First-principles data

| Crystal | Symmetry | System | Method | Remark | Result |
|---|---|---|---|---|---|
| (010) LaNi₂Zn₅ surface | Immm, orthorhombic | 10.8 Å thick film | HSE06 | - | vacuum work function 3.64 eV |
| BiInS₄Zn | Imma, orthorhombic | neutral indium vacancy defect, 28-atom cell, chemical potentials of the pure elements | HSE06 | doubtful: it includes the strain energy of another functional's geometry | defect formation energy 5.06 eV |
| BaGaMgSn₂ | I4̄m2, tetragonal | - | PET-OMAD-S (machine-learned potential) | - | G_VRH 6.44 GPa; Hill-averaged Young's modulus 18.26 GPa; elastic tensor component C11 43.25 GPa; elastic tensor component C12 30.77 GPa; elastic tensor component C13 36.55 GPa; elastic tensor component C33 44.71 GPa |
| (0001) In₆MgSn₂ surface | P3̄m1, trigonal | 9.9 Å thick film | r2SCAN | doubtful | mean density of states in a window of roughly ±0.2 eV centred on EF 0.583 states/eV per atom |
| Au₅CaLa₄ | - | slab cut parallel to the (110) plane, ~10 Å thick ({110} of the parent cubic lattice), outermost Ca replaced by Y | vdW-DF3-opt2 | - | vacuum work function 3.18 eV |
| Ag₃Pt₂ | R3̄m, rhombohedral | - | r2SCAN+SOC | - | mean density of states in a window of roughly ±0.2 eV centred on EF 0.378 states/eV per atom |
| B4CO4 | - | (110) film, about 12 Å thick (on the ordered crystal's own axes) | MVS | - | electron affinity 2.43 eV |
| Ca3TaN3 | Cmcm | (001) surface, 7.6 Å film | N12 | - | electron affinity 2.63 eV |
| Al₂LaPt₃ | Cmcm, orthorhombic | - | HISS | - | mean density of states in a window of roughly ±0.4 eV centred on EF 0.372 states/eV per atom |
| Ge₂Ni | Fm3̄m, cubic | - | PBEsol | - | mean density of states in a window of roughly ±0.2 eV centred on EF 0.365 states/eV per atom; average vF 7.940 10⁵ m/s; G_VRH 35.55 GPa; Hill-averaged Young's modulus 97.50 GPa; elastic tensor component C11 170.9 GPa; elastic tensor component C12 103.6 GPa |
| Au₅Cu | P6̄2m, hexagonal | neutral copper vacancy defect, 36-atom simulation cell | HSE06 | - | mean density of states in a window of roughly ±0.4 eV centred on EF 0.278 states/eV per atom |
| SbScSe₃ | - | lead substituting for antimony in a sheet, 1 in every 4 substituted | r2SCAN | - | a 3.925 Å; lattice constant b 7.058 Å; thickness t measured between outermost atomic centres 6.603 Å; ⟨d⟩ from the doped site to its 3 NNs 2.830 Å; change in the in-plane area per atom 0.698 % |
| GeZr₃ | I4̄, tetragonal | niobium substituting for zirconium (13-fold site), 4.17% Nb substitution | PBEsol | - | mean density of states in a window of roughly ±0.4 eV centred on EF 0.954 states/eV per atom |
| O₄SnSr₂ | P4₂/ncm, tetragonal | manganese substituting for tin, 1 in every 4 substituted | PBEsol | doubtful | substitution energy E_sub -0.16 eV |
| KNa2ScBr6 | R3 | Ti substituting for Sc, 1 in 4 | HSE06 | - | theoretical width of the largest electronic gap close to EF 2.761 eV; theoretical occupied-unoccupied gap 2.761 eV; net spin magnetic moment per cell 1 μ_B; maximum spin magnetic moment on a single atom 0.925 μ_B |
| (001) LiO₆ScSi₂ clinopyroxene surface | C2/c, monoclinic | 10.1 Å thick film | r2SCAN+D3(BJ) | - | surface energy σ 1.62 J/m² |
| Au₆Co₂Ga₆Ni | R3, rhombohedral | - | HISS | doubtful: it includes the strain energy of another functional's geometry | excess enthalpy over a mechanical mixture of P3m1 CoAu₂Ga₂ and P3m1 NiAu₂Ga₂ 243.3 meV atom⁻¹ |
| (010) F₂MnO surface | P2₁/c, monoclinic | 9.8 Å thick film | HSE06 | - | theoretical energy gap 1.32 eV |
| Pb4S3Se | Cmmm | - | TASK | - | theoretical width of the largest electronic gap close to EF 1.430 eV; theoretical occupied-unoccupied gap 1.430 eV |
| AgCdS₄TlZn | I4̄, tetragonal | - | PBEsol | - | atomic volume 23.3 A^3/atom |
| RbS₂Te | P1, triclinic | - | PBEsol | - | conduction-band effective mass 0.79 m₀ |
| BrMnS₂Sb | C2/m, monoclinic | chromium substituting for manganese (next to 4 Br and 2 S), 16.7% Cr substitution | PBEsol | doubtful: the moment doesn't fit the electron count, so bands are partly filled on this k-mesh | net spin magnetic moment per cell 28.71 μ_B; maximum spin magnetic moment on a single atom 4.301 μ_B |
| CaSiZn | P6₃/mmc, hexagonal | tin substituting for silicon, 25% Sn substitution | MS0 | - | mean density of states in a window of roughly ±0.4 eV centred on EF 0.266 states/eV per atom |
| (101̄1) Se₃Ti₂ surface | R3̄c, rhombohedral | 10.3 Å thick film | LDA | - | mean density of states in a window of roughly ±0.2 eV centred on EF 0.663 states/eV per atom |